DFT results

lanthanum pentanickel [P6/mmm], at the lattice parameters of LaZn₅ by DFT (PBE) → magnetic moment 0.29 μB per atom